DFT results

formula  symmetry  system  theory  remark  result
Hg4 Se6 Si1  Cc, no. 9  neutral Si vacancy, 44-atom cell  rMS-RPBEl  -  calculated maximum gap around the Fermi energy 0.360 eV; calculated energy gap between occupied and unoccupied states 0.360 eV
Cs2 F4 V1  I4/mmm, no. 139  -  r2SCAN+rVV10  not the ground state  calculated maximum gap around the Fermi energy 1.852 eV; calculated energy gap between occupied and unoccupied states 1.852 eV
orthorhombic strontium digermanide  -  Ca substituting for Sr (9-fold site), 1 in 8  GW (G0W0 from r2SCAN)  -  calculated maximum gap around the Fermi energy 0.897 eV; calculated energy gap between occupied and unoccupied states 0.897 eV
Ac1 C1 F1 N2  P2_1/m, no. 11  neutral F vacancy, 40-atom cell  HSEsol  -  calculated maximum gap around the Fermi energy 3.139 eV; calculated energy gap between occupied and unoccupied states 1.293 eV; total magnetic moment per cell 1 μB; largest local spin magnetic moment μ_spin 0.083 μB